DFT results

Task: estimate the r2SCAN with half a core hole result for an O atom (of a hydroxyl; neighbours In at 2.15 Å (which has 6 O), In at 2.19 Å (5 O), Zn at 2.42 Å (5 O); H at 0.985 Å; 0.98 Å from the defect) at interstitial H (charge +1; as a hydroxyl; nearest metals In at 2.4 Å, In at 2.6 Å, Ga at 2.6 Å, Ga at 2.6 Å and Zn at 2.7 Å) in non-crystalline In–Ga–Zn oxide with [In]:[Ga]:[Zn] = 3:2:1 (broadening width 1 eV, energies corrected to reproduce the experimental peak in ZnO) (remark: not checked against measurements; a learned potential made the glass).
Answer: O K-edge absorption intensity at the top of peak 1 of 2 (as a cross section) 0.78 Mb and O K-edge XAS intensity at the top of peak 2 of 2 (as a cross section) 1.42 Mb